Simulation summary

crystal & symmetry & case & method & remark & result \\
\hline
Ca$_3$Ti$_5$SbO$_{12}$ & Cm & closely spaced impurity pair & DFT (r2SCAN) & - & lattice constant a 9.902 Å; lattice parameter b 9.351 Å; unit cell dimension c 10.30 Å; minimum Sb–Sb separation 3.024 Å \\
(010)-oriented YAsSe surface & Pnma & thickness t = 3.9 Å & HSE12s & - & IP 5.61 eV \\
Ca$_4$IrZn & C2/c & - & GAM & - & density of states within about 0.4 eV of the Fermi energy 0.598 states/eV per atom \\
MgAg8In2 & C2/m & (100) surface, 21.5 Å film & DFT (r2SCAN) & - & electron work function 4.14 eV \\
MgSn2HgSe4 & P2/m & neutral Sn vacancy (site 1 of 2), 32-atom cell & SG4 & - & density of states within about 0.4 eV of the Fermi energy 0.198 states/eV per atom \\
Nb$_3$Mo$_3$PtAl & R3 & neutral vacant Pt site, 32 atoms per supercell, pure elements as reference & hybrid DFT (HSE06) & doubtful: it includes the strain energy of another functional's geometry & E$_{form}$ 4.67 eV \\
CsCl-type CaHg & Pm$\bar{3}$m & Ag atom occupying a Hg lattice site, substitution level 1/16 & DFT (r2SCAN) & - & lattice constant a 3.755 Å; mean dopant–neighbour distance over the 8 closest atoms 3.247 Å; ΔV/V (per-atom volumes) -0.373 % \\
(100)-oriented MnAu$_6$Ag$_2$ surface & C2/m & thickness t = 8.6 Å & MS-B86bl & - & calculated E$_g$ 0.00 eV \\